Calculations on CoInAgCu<sub>2</sub> in #63 with TM (remark: doubtful: it includes the strain energy of another functional's geometry) yield an energy of mixing from CoAg2Cu2 and CoIn2Cu2 in the I4/mmm structure of -76.24 meV/atom.
With HSE06, we obtain for Co2In3AgCu4 in Amm2 (remark: doubtful: it includes the strain energy of another functional's geometry) an energy of mixing from CoAg2Cu2 and CoIn2Cu2 in the I4/mmm structure of -43.81 meV/atom.